- substitutional nitrogen impurity (N_O) in amorphous In-Ga-Zn-O of composition In:Ga:Zn = 3:1:2, on the oxygen site formerly bound to zinc at 1.93 and 2.22 Å and to indium at 2.17 and 2.26 Å: DD-PBE0 (remark: a learned potential made the glass; not checked against measurements, and a related check on crystals missed; a single hole may be bound too weakly; one site in one model; includes a lasting rearrangement of the glass) U_eff 0.07 eV
- short-circuited TiN(111)/Hf₀.₅Zr₀.₅O₂(001)/TiN(111) capacitor with a polar Pca2_1 film and Ti-terminated electrodes, 8 cation planes thick, ordered alloy, rock-salt TiN strained to fit the film, abrupt single-domain model, polarization counted from cubic fluorite, with Ta in place of all the outermost cations and 1/2 O added for each outermost cation at its top interface, polarized away from the top interface, planes counted from the interface that the polarization points away from: r2SCAN+rVV10 (remark: not checked against measurements; the film became distorted at an interface) g(EF) for cation layer 1 0.25 per eV per cation, g(EF) for cation layer 2 0.012 per eV per cation, g(EF) for cation layer 3 0.0014 per eV per cation, g(EF) for cation layer 4 0.00023 per eV per cation, g(EF) for cation layer 5 0.00079 per eV per cation, g(EF) for cation layer 6 0.012 per eV per cation